Simulation summary

* C$_{10}$H$_{12}$N$_2$ (P2$_1$/c), at 1.5 GPa: r²SCAN+rVV10 m$_e$* 1.20 m0
* CdZnGeSe$_4$ (I$\bar{4}$), -1.5% isotropic strain within the (001) plane: TASK m$_e$* 0.25 m0